First-principles data

We ran LDA on Hf₄Zr₁₆O₃₇S [P1, triclinic] (compare: mixture) and found that its band gap calculated within the local density approximation is 1.01 eV.
We ran r²SCAN, against HSE06's band edges on interstitial H in Mg31Zn8RuO40 [P4/mmm] and found that its donor transition level below the conduction band minimum is 1.14 eV, its depth of the defect's deepest level from the nearer band edge is 1.14 eV, its defect acceptor level above the valence band edge is 1.94 eV and its E_f(H_i⁺, E_F = E_VBM) is 1.84 eV.